Calculated properties

AuCu2Sb (F-43m) by MACE-MPA-0 (machine-learned potential) => mean atomic volume 17.1 Å³ per atom
AlHf (Imma) by GGA-PBE => density of electronic states g(E) within roughly 0.4 eV on either side of the Fermi level 0.493 states/eV per atom
V2H (I41/amd), +1% biaxial strain in the (100) plane by GGA-PBE => mean atomic volume 9.8 Å³ per atom
SnPdNi2 (Fm-3m) by optB88-vdW => DOS at the Fermi level 0.625 states/eV per atom, Fermi-surface average of v_F 5.534 10⁵ m/s
CrAgNaF6 (P321) by PBE+U => cell length a 9.397 Å, lattice constant c 5.054 Å
Hf2ZrTi3N6 (Cm), +2% biaxial strain in the (001) plane by GGA-PBEsol => cell length a 13.78 Å, lattice parameter b 3.166 Å, lattice constant c 6.127 Å, mass density 8.651 g/cc, average nearest-neighbor distance ⟨d_NN⟩ 2.147 Å, shortest bond length from Ti to its first coordination sphere 2.070 Å
Al5BP6 (Cm) by GFN1-xTB (tight binding) => minimum optical phonon frequency ω_min at the Γ point (imaginary modes negative) 96.13 cm⁻¹
AsPS3 (C2/m) by PET-OMAD-S+D3(BJ) (machine-learned potential) => mean atomic volume 17.8 Å³ per atom
In2ScYN4 (Cm), +2% biaxial strain in the (100) plane, other dimensions held by r²SCAN => average nearest-neighbor distance ⟨d_NN⟩ 2.318 Å, shortest bond length from N to its first coordination sphere 2.238 Å, longest N bond length in the first coordination shell 2.436 Å
NiPtCo2Si4 (Pm), -1.5% biaxial strain in the (001) plane by GGA-PBEsol => computed electronic band gap 0.00 eV
ordered In0.5Ga0.25Al0.25P (R3m) by GGA-PBEsol => enthalpy of formation -0.31 eV atom⁻¹
BaIn2 (P4/nmm), -3% uniaxial strain along [110] by GGA-PBEsol => cell length a 4.859 Å, lattice constant c 8.289 Å, mass density 6.229 g/cc, average nearest-neighbor distance ⟨d_NN⟩ 3.199 Å, shortest bond length from In to its first coordination sphere 3.052 Å, longest In bond length in the first coordination shell 3.052 Å
ZrSnMg2S2O4 (I4/m) by LDA => average electron effective mass 0.28 mₑ
NiPt3GeSi3 (Pm), at 16 GPa by GGA-PBEsol => density of electronic states g(E) within roughly 0.2 eV on either side of the Fermi level 0.253 states/eV per atom
GeBiSbTe4 (C2/m), -2% biaxial strain in the (001) plane by GGA-PBE => cell length a 26.38 Å, lattice parameter b 4.258 Å, lattice constant c 7.720 Å, mass density 7.045 g/cc, average nearest-neighbor distance ⟨d_NN⟩ 2.996 Å, shortest bond length from Bi to its first coordination sphere 3.072 Å
NbVC2 (Imma) by PET-OMAD-S (machine-learned potential) => transverse acoustic velocity v_T in polycrystalline form 4.706 km s⁻¹, Θ_D (elastic) 724.7 K